Crystal, Symmetry, Case, experiment, Theory, Theoretical smallest direct gap [eV]
CsLiTeO4, I-4, "(100) slab, 9.1 Å thick film", -, HSE06@PBE, 4.477
rutile ZnF2, -, "(001) slab, 7.8 Å thick film", bulk ZnF2 (P42/mnm): band gap 7.0 eV, r2SCAN meta-GGA, 4.283